crystal, system, theory, remark, energy change on dissociation at 0 K [eV]
gas-phase dissociation Fe(OAc)2⁺ → Fe(OAc) + OAc⁺ (rearranged), -, ωB97M-V//ωB97X-D3(BJ), not checked against measurements; a ground state's spin is unsure, 4.40
separation of Ag(O2CH)⁺ into Ag⁺ and O2CH fragments in vacuum, -, ωB97M-V//ωB97X-D3(BJ), not checked against measurements, 1.20
gas-phase dissociation GaMe(NHMe)⁺ → GaMe⁺ + NHMe, -, ωB97M-V//ωB97X-D3(BJ), not checked against measurements, 3.41
unimolecular decomposition SnF3⁻ → F⁻ + SnF2 in vacuum, -, ωB97M-V//ωB97X-D3(BJ), not checked against measurements, 3.37
gas-phase dissociation PH2(OMe)⁺ → PH2 + OCH3⁺ (rearranged), -, ωB97M-V//ωB97X-D3(BJ), not checked against measurements, 1.65
gas-phase dissociation Si(NH2)(OMe)⁺ → Si(OMe)⁺ + NH2, -, ωB97M-V//ωB97X-D3(BJ), not checked against measurements, 2.15
the gas-phase dissociation SiMeF3⁺ → SiF3 + CH3⁺, -, ωB97M-V//ωB97X-D3(BJ), not checked against measurements, 2.47
dissociation of IrCl⁺ into Ir and Cl⁺ in the gas phase, -, ωB97M-V//ωB97X-D3(BJ), not checked against measurements, 7.57
gas-phase elimination of atomic bromine from AlBrI2⁺ yielding AlI2⁺, -, ωB97M-V//ωB97X-D3(BJ), not checked against measurements, 1.75
gas-phase dissociation ZnEt(NEtMe)⁻ → Zn(NEtMe)⁻ + C2H5, -, ωB97M-V//ωB97X-D3(BJ), not checked against measurements; the ion is at best metastable, 1.27
gas-phase dissociation CH2=CHCN⁻ → CHCHCN⁻ + H, parent molecule: acrylonitrile, ωB97M-V//ωB97X-D3(BJ), not checked against measurements; more diffuse functions might bind the anion more; the ion is at best metastable; a dipole-bound anion wouldn't show in this basis, 2.87
unimolecular decomposition SnH3Cl⁻ → Cl⁻ + SnH3 in vacuum, -, ωB97M-V//ωB97X-D3(BJ), not checked against measurements, 0.92
gas-phase dissociation Ta(NtBu)(NEtMe)2⁻ → Ta(NEtMe)2⁻ + NtBu, -, ωB97M-V//ωB97X-D3(BJ), not checked against measurements; a ground state's spin is unsure, 6.27
gas-phase fragmentation of precursor ion [La(OH)]⁻ to product ion [OH]⁻ by neutral loss of La, -, ωB97M-V//ωB97X-D3(BJ), not checked against measurements; an atom's spin-orbit lowering may be too small, 4.03
gas-phase dissociation AlMe2(OtBu)⁻ → AlMe(OtBu)⁻ + CH3, -, ωB97M-V//ωB97X-D3(BJ), not checked against measurements; the ion is at best metastable, 2.29
dissociation of gaseous RuF3(NH2)⁻ into RuF3⁻ and NH2, -, ωB97M-V//ωB97X-D3(BJ), not checked against measurements, 2.90
gas-phase dissociation nPr⁺ (rearranged) → CH3CH2CH + H⁺, parent molecule: propyl radical, ωB97M-V//ωB97X-D3(BJ), not checked against measurements; a ground state's spin is unsure, 10.98
"reaction CFI3⁺(g, rearranged) → CI3⁺(g) + F(g)", -, ωB97M-V//ωB97X-D3(BJ), not checked against measurements, 2.60
loss of S⁻ from gaseous AgS⁻ leaving a neutral Ag atom, -, ωB97M-V//ωB97X-D3(BJ), not checked against measurements, 2.08
the gas-phase dissociation Co(NH2)⁺ → Co⁺ + NH2, -, ωB97M-V//ωB97X-D3(BJ), not checked against measurements, 2.92
gas-phase dissociation MgH(OMe)⁺ → MgH + OCH3⁺ (rearranged), -, ωB97M-V//ωB97X-D3(BJ), not checked against measurements, 2.23
the gas-phase dissociation MgCpBr⁻ → MgBr + Cp⁻, -, ωB97M-V//ωB97X-D3(BJ), not checked against measurements, 2.12
the gas-phase dissociation Sn(tBu)(NMe2)3⁺ → Sn(NMe2)3 + tBu⁺, -, ωB97M-V//ωB97X-D3(BJ), not checked against measurements, 2.01
gas-phase dissociation AlMe2I⁺ → AlMeI + CH3⁺, -, ωB97M-V//ωB97X-D3(BJ), not checked against measurements, 4.32
unimolecular decomposition WSF⁻ → S⁻ + WF in vacuum, -, ωB97M-V//ωB97X-D3(BJ), not checked against measurements; a ground state's spin is unsure, 5.61
loss of I⁻ from gaseous WI⁻ leaving a neutral W atom, -, ωB97M-V//ωB97X-D3(BJ), "not checked against measurements; includes a large, rough spin-orbit shift; a ground state's spin is unsure", 1.75
gas-phase dissociation AcOEt⁻ (in loosely held pieces) → CH3C(O)OCH2 + CH3⁻, parent molecule: ethyl acetate, ωB97M-V//ωB97X-D3(BJ), not checked against measurements; a structure keeps a stray imaginary mode; the ion is at best metastable, 3.38
gas-phase elimination of atomic bromine from NFBr2⁺ yielding NFBr⁺, -, ωB97M-V//ωB97X-D3(BJ), not checked against measurements, 1.73
unimolecular decomposition WClBr⁻ → Cl⁻ + WBr in vacuum, -, ωB97M-V//ωB97X-D3(BJ), not checked against measurements; a ground state's spin is unsure; the ion may have a lower form, 2.84
gas-phase dissociation SnH(NMe2)2⁻ → SnH(NMe2)⁻ + NMe2, -, ωB97M-V//ωB97X-D3(BJ), not checked against measurements, 2.43
gas-phase dissociation W(vinyl)Cl5⁻ → W(vinyl)Cl4 + Cl⁻, -, ωB97M-V//ωB97X-D3(BJ), not checked against measurements; far from the other functionals, 2.20
the gas-phase dissociation Fe(CO)3(NMe3)⁻ → Fe(CO)3⁻ + NMe3, -, ωB97M-V//ωB97X-D3(BJ), not checked against measurements; spin-contaminated; a ground state's spin is unsure, 0.52